{"formula": "MoCrAl2B2", "sg": "Amm2", "xc": "r2SCAN", "average atomic basin volume of molybdenum from Bader analysis [Å3]": 16.3, "average atomic basin volume of chromium from Bader analysis [Å3]": 11.8, "average atomic basin volume of aluminum from Bader analysis [Å3]": 9.5, "average atomic basin volume of boron from Bader analysis [Å3]": 9.1}
{"formula": "LaYV2O8", "sg": "I-4m2", "xc": "r2SCAN", "average atomic basin volume of lanthanum from Bader analysis [Å3]": 17.2, "average atomic basin volume of yttrium from Bader analysis [Å3]": 12.5, "average atomic basin volume of vanadium from Bader analysis [Å3]": 7.5, "average atomic basin volume of oxygen from Bader analysis [Å3]": 15.8}
{"formula": "SrPt2Ge2", "sg": "#139", "xc": "r2SCAN", "average atomic basin volume of strontium from Bader analysis [Å3]": 17.8, "average atomic basin volume of platinum from Bader analysis [Å3]": 23.8, "average atomic basin volume of germanium from Bader analysis [Å3]": 17.0}
{"formula": "Tl2AgF6", "sg": "#136", "xc": "r2SCAN", "average atomic basin volume of thallium from Bader analysis [Å3]": 18.1, "average atomic basin volume of silver from Bader analysis [Å3]": 20.2, "average atomic basin volume of fluorine from Bader analysis [Å3]": 16.1}
{"formula": "VOs", "sg": "#221", "xc": "r2SCAN", "average atomic basin volume of vanadium from Bader analysis [Å3]": 8.6, "average atomic basin volume of osmium from Bader analysis [Å3]": 18.6}
{"formula": "Cs4Hg2ZnBi2", "sg": "#12", "xc": "r²SCAN+rVV10", "average atomic basin volume of cesium from Bader analysis [Å3]": 41.0, "average atomic basin volume of mercury from Bader analysis [Å3]": 48.3, "average atomic basin volume of zinc from Bader analysis [Å3]": 25.8, "average atomic basin volume of bismuth from Bader analysis [Å3]": 56.1}
{"formula": "AcGaOS2", "sg": "#57", "xc": "r2SCAN", "average atomic basin volume of gallium from Bader analysis [Å3]": 10.2, "average atomic basin volume of actinium from Bader analysis [Å3]": 22.7, "average atomic basin volume of oxygen from Bader analysis [Å3]": 13.4, "average atomic basin volume of sulfur from Bader analysis [Å3]": 26.4}
{"formula": "KGeBr3", "sg": "Pna21", "xc": "r²SCAN+rVV10", "average atomic basin volume of potassium from Bader analysis [Å3]": 22.1, "average atomic basin volume of germanium from Bader analysis [Å3]": 19.2, "average atomic basin volume of bromine from Bader analysis [Å3]": 39.7}